Calculated properties

[scalar-relativistic r2SCAN] isolated neutral N–Sc diatomic system, lowest electronic state found, classical scattering by the repulsive part of the potential, by centre-of-mass energy (remark: not checked against measurements): transport cross section at 100 eV = 1.97 Å²
[LAK on r2SCAN geometries] amorphous InGaZnO_x (In/Ga/Zn molar ratio 1/1/4), O atom (bonded to 1 Ga and 2 Zn; 1.72 Å from the defect) at interstitial H (charge +1; as a hydroxyl; nearest metals Ga at 2.5 Å, Zn at 2.5 Å, Zn at 2.5 Å, Zn at 2.6 Å and Zn at 2.9 Å) (remark: such values missed their lab check; a learned potential made the glass): NQCC C_Q for ¹⁷O = -3.33 MHz
[r2SCAN+rVV10] short-circuited IrAl/PbTiO3/IrAl (001) heterostructure with Ir-terminated IrAl and with PbTiO3 in the tetragonal P4mm phase, 16 cation planes thick, ending in TiO2 below and PbO above, CsCl-type IrAl strained to fit the film, abrupt single-domain model, polarized toward the top interface, at the interface that the polarization points away from (remark: not checked against measurements; the electrode is strained by up to 8.3%): distance along the interface normal from the film's last cations to the 1st electrode layer = 2.37 angstrom, interface-plane rumpling on the electrode side = 0.00 angstrom, QTAIM charge per unit area on the closer half of the electrode = 2.16 e/nm², ⟨q_Bader⟩ of the film's outermost O atoms = -1.12 e, maximum vertical offset Δz of the film's O from its outermost cations (positive toward the electrode) = 0.32 angstrom
[ωB97M-V//ωB97X-D3(BJ)] cleavage of the CHF2OCH2–H bond in gas-phase CHF2OCH3, parent molecule: difluoromethyl methyl ether (remark: not checked against measurements): energy required to break the bond at T = 0 K = 4.23 eV
[RPBE on rescaled PBEsol geometries] Fe (space group #229), brittle cleavage along a (110) sheet of Cu solutes occupying Fe lattice sites, 4.55 Cu per nm² or 1 per 4 primitive cells of the plane, neutral cell, cut between atomic planes 1.97 Å apart (remark: the same calculation in PBEsol missed its lab check): relaxed ΔW_sep per Cu atom (bulk-to-surface E_seg, negative if embrittling) = -0.67 eV, relative change in relaxed work of separation with respect to the pure crystal = -10.4 %
[r²SCAN] amorphous InGaZnO_x (In/Ga/Zn molar ratio 3/1/1), O atom (bonded to 4 In at 2.09 to 2.36 Å), defect-free, quenched sample 4 (remark: such values missed their lab check; a learned potential made the glass): NQCC C_Q for ¹⁷O = 2.79 MHz, quadrupolar asymmetry parameter η_Q = 0.83
[optB88-vdW//r2SCAN+rVV10] bare W(110), reaction C5H13O2Si* + H2O → C5H14O2Si + OH* at a full inhibitor layer of trimethoxy(propyl)silane (bound by Si(nPr)(OMe)3 → SiC5H13O2* + CH2O* + ½ H2; 2.0 per nm²), 1.48 nm² cell (remark: r2SCAN+rVV10 missed its lab check on layers' densities and losses; a higher saddle may lie on the way; the reference surface relaxed to a lower form): activation barrier relative to the adsorbed state = 0.35 eV, E_TS relative to the separated reactants = 0.04 eV
[r2SCAN + T-matrix and Boltzmann transport] ZnO, O-site P, neutral, 1 unpaired electron, 1e20 defects/cm³, averaged over directions (remark: this method missed its lab check; leaves out scattering by the defect's spin or reorientation; the change in the bonds probably reaches beyond the atoms calculated): κ_L (300 K, defect mass perturbation only) = 47.6 W/m·K, lattice thermal conductivity at 300 K with defect scattering from force-constant changes only = 29.1 W/m·K